Simulation summary

- pristine RuAl(110), ordered monolayer of the amine C10H6F17N (R-NH2 → RNH2*, R = 1H,1H,2H,2H-perfluorodecyl), 2.28 × 10¹⁴ molecules/cm², 2 per cell: r2SCAN+rVV10 on rev-vdW-DF2 geometries (remark: not checked against measurements; r2SCAN+rVV10's magnetism here may be an artefact) SAM formation energy per molecule vs the unfunctionalized surface and gas-phase precursor (negative if exothermic) -2.12 eV, work function of the bare surface 4.82 eV
- uncoated wurtzite-phase ZnO (10$\bar{1}$0), ordered monolayer of the phosphonic acid C6H7O3P (R-PO(OH)2 → RPO3H* + H*, R = phenyl, H* on a surface anion), 3.98 × 10¹⁴ molecules/cm², 2 per cell: r2SCAN+rVV10 on rev-vdW-DF2 geometries (remark: not checked against measurements; protons moved, so the layer isn't quite the equation's product) SAM formation energy per molecule vs the unfunctionalized surface and gas-phase precursor (negative if exothermic) -3.51 eV
- pristine GaN(10$\bar{1}$0), ordered monolayer of the thiol C2H6S (R-SH → RS* + H*, R = ethyl, H* on a surface anion), 3.04 × 10¹⁴ molecules/cm², 1 per cell: rev-vdW-DF2 (remark: not checked against measurements) SAM formation energy per molecule vs the unfunctionalized surface and gas-phase precursor (negative if exothermic) -2.83 eV, area-normalized reaction energy with respect to the uncoated substrate and the vapor (negative values favorable) -8.6 eV/nm²
- clean (101) facet of anatase-phase TiO$_2$, ordered monolayer of the phosphonic acid C11H23O3P (R-PO(OH)2 → RPO3H* + H*, R = undec-10-enyl, H* on a surface anion), 5.17 × 10¹⁴ molecules/cm², 2 per cell: BEEF-vdW on rev-vdW-DF2 geometries (remark: not checked against measurements; protons moved, so the layer isn't quite the equation's product) SAM formation energy per molecule vs the unfunctionalized surface and gas-phase precursor (negative if exothermic) -1.89 eV
- clean aluminum (111) surface, ordered monolayer of the thiol C7H8S (R-SH → RS* + ½ H2, R = benzyl), 3.63 × 10¹⁴ molecules/cm², 1 per cell: rev-vdW-DF2 (remark: not checked against measurements; a thicker slab binds a little more weakly) SAM formation energy per molecule vs the unfunctionalized surface and gas-phase precursor (negative if exothermic) -1.59 eV, area-normalized reaction energy with respect to the uncoated substrate and the vapor (negative values favorable) -5.8 eV/nm²
- clean rhodium (111) surface, ordered monolayer of the alcohol C12H26O (R-OH → RO* + ½ H2, R = dodecyl), 5.36 × 10¹⁴ molecules/cm², 1 per cell: rev-vdW-DF2 (remark: not checked against measurements) SAM formation energy per molecule vs the unfunctionalized surface and gas-phase precursor (negative if exothermic) -1.13 eV, area-normalized reaction energy with respect to the uncoated substrate and the vapor (negative values favorable) -6.0 eV/nm², work function of the bare surface 5.46 eV
- clean cobalt (0001) surface, ordered monolayer of the thiol C11H25NS (R-SH → RS* + ½ H2, R = 11-aminoundecyl), 3.81 × 10¹⁴ molecules/cm², 1 per cell: rev-vdW-DF2 (remark: not checked against measurements) SAM formation energy per molecule vs the unfunctionalized surface and gas-phase precursor (negative if exothermic) -2.67 eV, area-normalized reaction energy with respect to the uncoated substrate and the vapor (negative values favorable) -10.2 eV/nm², work function of the bare surface 5.22 eV
- clean silver (111) surface, ordered monolayer of the sulfonic acid C12H26O3S (R-SO3H → RSO3* + ½ H2, R = dodecyl), 3.97 × 10¹⁴ molecules/cm², 2 per cell: optB88-vdW on rev-vdW-DF2 geometries (remark: not checked against measurements) SAM formation energy per molecule vs the unfunctionalized surface and gas-phase precursor (negative if exothermic) -2.27 eV
- bare Ir(111), ordered monolayer of the alkyne C6H10 (R-C≡CH → RCC* + ½ H2, R = butyl), 5.24 molecules per nm², 1 per cell: BEEF-vdW on rev-vdW-DF2 geometries (remark: not checked against measurements; a thicker slab probably binds a little more strongly) SAM formation energy per molecule vs the unfunctionalized surface and gas-phase precursor (negative if exothermic) -1.24 eV
- adsorbate-free β-phase Mo$_2$N(001), ordered monolayer of the phosphonic acid C4H11O3P (R-PO(OH)2 → RPO3H* + ½ H2, R = butyl), 3.69 × 10¹⁴ molecules/cm², 2 per cell: rev-vdW-DF2 (remark: not checked against measurements; r2SCAN+rVV10's magnetism here may be an artefact; the uncoated surface has a lower, rebuilt form; protons moved, so the layer isn't quite the equation's product) SAM formation energy per molecule vs the unfunctionalized surface and gas-phase precursor (negative if exothermic) -3.50 eV, area-normalized reaction energy with respect to the uncoated substrate and the vapor (negative values favorable) -12.9 eV/nm²
- 4H-SiC(0001) surface with 1 ML OH (one per outermost Si atom), ordered monolayer of the silanetriol C6H7F9O3Si (O-H* + R-Si(OH)3 → O-Si(OH)2R* + H2O, R = 1H,1H,2H,2H-perfluorohexyl), 2.44 × 10¹⁴ molecules/cm², 1 per cell: r2SCAN+rVV10 on rev-vdW-DF2 geometries (remark: not checked against measurements; on the hexagonally stacked one of this polytype's two terraces; the silanes aren't cross-linked) SAM formation energy per molecule vs the unfunctionalized surface and gas-phase precursor (negative if exothermic) -1.11 eV
- clean nickel (111) surface, ordered monolayer of the thiol C11H25NS (R-SH → RS* + ½ H2, R = 11-aminoundecyl), 5.5 × 10¹⁴ molecules/cm², 2 per cell: optB88-vdW on rev-vdW-DF2 geometries (remark: not checked against measurements) SAM formation energy per molecule vs the unfunctionalized surface and gas-phase precursor (negative if exothermic) -3.01 eV
- bare Pt(111), ordered monolayer of the carboxylic acid C13H23F3O2 (R-COOH → RCOO* + ½ H2, R = 12,12,12-trifluorododecyl), 3.75 molecules per nm², 1 per cell: r2SCAN+rVV10 on rev-vdW-DF2 geometries (remark: not checked against measurements) SAM formation energy per molecule vs the unfunctionalized surface and gas-phase precursor (negative if exothermic) -1.39 eV, work function of the bare surface 5.84 eV
- bare tetragonal SrTiO3(001), TiO2-ended, ordered monolayer of the phosphonic acid C6H7O3P (R-PO(OH)2 → RPO3H* + H*, R = phenyl, H* on a surface anion), 3.3 molecules per nm², 1 per cell: r2SCAN+rVV10 on rev-vdW-DF2 geometries (remark: not checked against measurements) SAM formation energy per molecule vs the unfunctionalized surface and gas-phase precursor (negative if exothermic) -3.68 eV